Simulation summary

DFT-PBEsol gives WMo2Si6 (No. 21) a longest Si–X distance (X = first-shell neighbor) of 2.672 Å.
DFT-PBE predicts that PdNi3Ge2Si2 (Pm) (+1% biaxial strain in the (001) plane) has a longest Si–X distance (X = first-shell neighbor) of 2.903 Å and a strain perpendicular to the (001) plane of -1.151 %.
DFT-PBEsol predicts that orthorhombic tridymite (SiO2) (No. 20) ((001) plane strained biaxially by +0.75%) has a longest Si–X distance (X = first-shell neighbor) of 1.621 Å and a strain perpendicular to the (001) plane of 0.054 %.
DFT-r2SCAN gives MgSiAs2O8 (No. 38) a longest Si–X distance (X = first-shell neighbor) of 1.869 Å.
DFT-PBE gives SnCSi2O8 (No. 5) ((001) plane strained biaxially by -0.75%) a longest Si–X distance (X = first-shell neighbor) of 1.655 Å and a strain perpendicular to the (001) plane of 0.424 %.
DFT-PBEsol gives WTi3Si4 (Pm) (-1% uniaxial strain along [100]) a longest Si–X distance (X = first-shell neighbor) of 2.711 Å and a ⟨ε_⊥⟩ of 0.274 %.
DFT-PBE predicts that ordered Sn0.25Ge0.25Si0.5O2 (No. 5) ((100) plane strained biaxially by -1.2%) has a longest Si–X distance (X = first-shell neighbor) of 1.641 Å and a strain perpendicular to the (100) plane of 0.535 %.
DFT-PBE gives SiSn (C2/c) (+1% biaxial strain in the (001) plane) a longest Si–X distance (X = first-shell neighbor) of 2.642 Å and a strain perpendicular to the (001) plane of -0.864 %.
DFT-r2SCAN predicts that ordered Ge1.5Si1.5N4 (No. 44) ((100) plane strained biaxially by +2.25%) has a longest Si–X distance (X = first-shell neighbor) of 1.956 Å and a strain perpendicular to the (100) plane of -0.733 %.
DFT-PBE gives ordered Sn0.5Ge0.125Si0.375 (No. 6) (uniaxial [010] strain of -1%) a longest Si–X distance (X = first-shell neighbor) of 2.739 Å and a ⟨ε_⊥⟩ of 0.261 %.
DFT-r2SCAN predicts that ordered ZrTa0.5Nb0.5Si2 (No. 10) ((100) plane strained biaxially by -2%) has a longest Si–X distance (X = first-shell neighbor) of 2.670 Å and a strain perpendicular to the (100) plane of 2.473 %.
DFT-PBE gives GeSi2 (No. 12) (uniaxial [100] strain of +3%) a longest Si–X distance (X = first-shell neighbor) of 2.466 Å and a ⟨ε_⊥⟩ of -0.611 %.